DFT results

PET-MAD-S 1.6 (machine-learned potential) run on LiAgGa2Se3Te (space group P1) finished: volume = 25.5 A^3/atom
mTASK run on ZrPtPb (space group F-43m) finished: hole conductivity effective mass (directional harmonic mean) = 0.255 m₀